First-principles data

A surface Hf atom (bonded to 6 O, and to O of the adsorbate; 1.9 Å below the adsorbate-free surface's top heavy atom) beside the adsorbed product of the step O-H* + AlMe2(OiPr) → O-AlMe(OiPr)* + CH4 on hydroxylated m-HfO<sub>2</sub>(-111) surface with terminal OH, bridging OH and H<sub>2</sub>O coverages of 2.3, 2.3 and 2.3 nm⁻² (adsorbed at a surface density of 0.76 × 10¹⁴ per cm²) was studied in r²SCAN ΔSCF on r²SCAN+rVV10 geometries (remark: its lab check passed, but had no case like this; its calibration, in a metal, may not carry over; the product may have lower forms; less sure for a transition metal in a compound), where its core-level Hf 4f7/2 binding energy (from the vacuum level of the adsorbate-free surface, calibrated to one measured line) equals 21.13 eV.